DFT results

| Compound | Symmetry | Method | Remark | Enthalpy of mixing ΔH<sub>mix</sub> from the Fm-3m end members KF and LiF [meV per atom] |
|---|---|---|---|---|
| K<sub>2</sub>LiF<sub>3</sub> | No. 15 | PBEsol | doubtful: the cell and its end members may not have kept one structure | 109.2 |